Calculated properties

r²SCAN run on Ga₄Yb in C2/m, #12 finished: phonon cut-off frequency ν_max = 263 cm^-1, phonon band centre = 127 cm^-1, Debye temperature θD from the average phonon frequency = 243 K, widest gap in the phonon density of states = 43 cm^-1, ZPE = 23.6 meV/atom, cv at 298 K = 0.265 J g⁻¹ K⁻¹
r²SCAN run on InCa₃N₃ in Cmcm, #63, evaluated at temperature T = 300 K finished: wavenumber below which vibrational modes carry 50% of the heat current = 57 cm^-1, wavenumber below which vibrational modes carry 90% of the heat current = 218 cm^-1
r²SCAN run on ZnAl4As4Se in R3m, at 300 K finished: κL = 24 W/m-K, lattice thermal conductivity without isotope scattering = 24 W/m-K, κph with boundary scattering for 100 nm grains = 10 W/m-K, lattice heat diffusivity = 15 mm²/s, constant-volume heat capacity = 1.62 MJ/(m³ K), specific-heat-weighted anharmonic phonon linewidth in percent of frequency = 0.53
r2SCAN and r2SCAN+rVV10 run on SnAu₂BaSe₃S in P1, #1 (remark: signs depend on the cell's orientation) finished: electro-optical coefficient r23 = 1.58 pm/V, electro-optical coefficient r53 = 1.48 pm/V, electro-optical coefficient r21 = 1.26 pm/V, electro-optical coefficient r62 = 1.25 pm/V, electro-optical coefficient r52 = -1.17 pm/V, electro-optical coefficient r61 = 0.86 pm/V
r2SCAN+SOC run on Na2PdSe2 in Cmc21, electrons (remark: The undoped crystal's own electrons and holes change the coefficient by 10 μV/K or more up to 10¹⁹ per cm³ at 900 K, and the second set's often at heavier doping and lower temperature too. Those values hang on the gap, and on giving electrons and holes the same relaxation time. r2SCAN usually makes a gap too narrow. HSE06 gives these bands a gap of 1.54 eV) finished: 900 K Seebeck coefficient when doped to 1e+18 carriers per cubic centimeter = -454 μV K⁻¹, 900 K Seebeck coefficient when doped to 1e+19 carriers per cubic centimeter = -502 μV K⁻¹, 900 K Seebeck coefficient when doped to 1e+20 carriers per cubic centimeter = -315 μV K⁻¹, 900 K Seebeck coefficient when doped to 1e+21 carriers per cubic centimeter = -138 μV K⁻¹
r²SCAN run on ordered ZnTe₀.₂Se₀.₈ in I4̄m2, #119 finished: average ħω_LO = 30 meV
r²SCAN run on plattnerite (PbO₂), evaluated at temperature T = 600 K finished: κL = 5.7 W/m-K, lattice thermal conductivity without isotope scattering = 5.7 W/m-K, κph with boundary scattering for 100 nm grains = 4.7 W/m-K, lattice heat diffusivity = 2.0 mm²/s, constant-volume heat capacity = 2.78 MJ/(m³ K), specific-heat-weighted anharmonic phonon linewidth in percent of frequency = 4.8
r2SCAN+SOC run on BaAg2TiS4 in I222, holes (remark: The undoped crystal's own electrons and holes change the coefficient by 10 μV/K or more up to 10¹⁸ per cm³ at 600 K and up to 10¹⁹ at 900 K, and the second set's often at heavier doping and lower temperature too. Those values hang on the gap, and on giving electrons and holes the same relaxation time. r2SCAN usually makes a gap too narrow. HSE06 gives these bands a gap of 1.25 eV) finished: 300 K Seebeck coefficient when doped to 1e+18 carriers per cubic centimeter = 373 μV K⁻¹, 300 K Seebeck coefficient when doped to 1e+19 carriers per cubic centimeter = 186 μV K⁻¹, 300 K Seebeck coefficient when doped to 1e+20 carriers per cubic centimeter = 57 μV K⁻¹